When La_Hf-Y_Hf in monoclinic hafnium oxide [P21/c, no. 14] (charge -1, spin 1/2, about C1 symmetry, nucleus: O with 3 Hf at 2.13 to 2.21 Å and 1 La at 2.43 Å, 4.44 Å from the atom with the most spin) is calculated with r²SCAN on HSE06 geometries (remark: this charge is never the stable one; in a test radical the isotropic part was over 25% off the all-electron value), the isotropic ¹⁷O hyperfine coupling a is -4.45 MHz and the axial ¹⁷O hyperfine coupling b (A∥ = a + 2b) is -3.19 MHz. When Cl_O-Sr_Zr in baddeleyite (zirconia) (charge -2, spin 1/2, on the O site with 3 Zr at a mean 2.09 Å, about C1 symmetry, nucleus: O with 4 Zr at 2.13 to 2.23 Å, 2.15 Å from the atom with the most spin) is calculated with r²SCAN on HSE06 geometries (remark: in a test radical the isotropic part was over 25% off the all-electron value), the isotropic ¹⁷O hyperfine coupling a is -2.68 MHz and the axial ¹⁷O hyperfine coupling b (A∥ = a + 2b) is -2.86 MHz. When Ir_i in α-alumina (charge -2, spin 1/2, about C1 symmetry, nucleus: O with 4 Al at 1.81 to 2.14 Å, 4.48 Å from the atom with the most spin) is calculated with PBEsol on HSE06 geometries (remark: a lower, rearranged state exists), the isotropic ¹⁷O hyperfine coupling a is -13.2 MHz, the axial ¹⁷O hyperfine coupling b (A∥ = a + 2b) is -2.96 MHz, the quadrupole coupling eQVzz/h of ¹⁷O is 3.16 MHz and the net spin on the atom (in its Voronoi cell) is 0.018 electrons. We ran HSE06 on Al_Hf-Ti_Hf in HfZrO4 (HZO) [Pc, no. 7] (polar orthorhombic phase, Hf and Zr in alternate (001) planes, charge 0, spin 1/2, about C1 symmetry, nucleus: O with 1 Al at 1.87 Å, 1 Zr at 2.25 Å and 1 Ti at 2.71 Å, with the most spin) (remark: a lower, rearranged state exists) and found that its isotropic ¹⁷O hyperfine coupling a is -48.2 MHz, its axial ¹⁷O hyperfine coupling b (A∥ = a + 2b) is -114 MHz, its quadrupole coupling eQVzz/h of ¹⁷O is -12.0 MHz, its field-gradient asymmetry η is 0.45, its net spin on the atom (in its Voronoi cell) is 0.736 electrons and its net s spin on the atom (in its PAW sphere) is 0.011 electrons. We ran PBEsol on HSE06 geometries on Ca on Ga's site next to a vacancy of O in β-Ga2O3 [C2/m] (charge +3, spin 1, on the Ga site with 4 O at a mean 1.84 Å and the O site with 3 Ga at a mean 1.91 Å, about C1 symmetry, nucleus: O with 3 Ga at 1.85 to 1.98 Å, 2.59 Å from the atom with the most spin) and found that its isotropic ¹⁷O hyperfine coupling a is -9.03 MHz, its axial ¹⁷O hyperfine coupling b (A∥ = a + 2b) is -13.8 MHz, its quadrupole coupling eQVzz/h of ¹⁷O is 2.63 MHz and its net spin on the atom (in its Voronoi cell) is 0.172 electrons. We ran PBEsol on HSE06 geometries on Zr_Si-Li_i in quartz (silica) [P3221, no. 154] (charge 0, spin 1/2, about C2 symmetry, nucleus: O with 2 Si at 1.60 to 1.62 Å, 3.86 Å from the atom with the most spin, mean of 2 alike) and found that its isotropic ¹⁷O hyperfine coupling a is -5.58 MHz, its axial ¹⁷O hyperfine coupling b (A∥ = a + 2b) is -0.20 MHz, its quadrupole coupling eQVzz/h of ¹⁷O is -4.80 MHz and its net spin on the atom (in its Voronoi cell) is 0.003 electrons. When Zr on Mg's site in MgO [Fm-3m] (charge +1, spin 1/2, about D4h symmetry, nucleus: O with 1 Zr at 2.10 Å and 5 Mg at 2.13 to 2.17 Å, 2.1 Å from the atom with the most spin, mean of 2 alike) is calculated with r²SCAN on HSE06 geometries (remark: in a test radical the isotropic part was over 25% off the all-electron value), the isotropic ¹⁷O hyperfine coupling a is 1.68 MHz and the axial ¹⁷O hyperfine coupling b (A∥ = a + 2b) is -0.61 MHz. When B on Si's site next to Si on Hf's site in HfSiO4 [I41/amd] (charge 0, spin 1/2, about C1 symmetry, nucleus: O with 1 Si at 1.59 Å and 1 Hf at 2.00 Å, 2.12 Å from the atom with the most spin) is calculated with PBEsol on HSE06 geometries (remark: a lower, rearranged state exists), the isotropic ¹⁷O hyperfine coupling a is -62.8 MHz, the axial ¹⁷O hyperfine coupling b (A∥ = a + 2b) is -46.3 MHz, the quadrupole coupling eQVzz/h of ¹⁷O is 4.01 MHz and the net spin on the atom (in its Voronoi cell) is 0.283 electrons.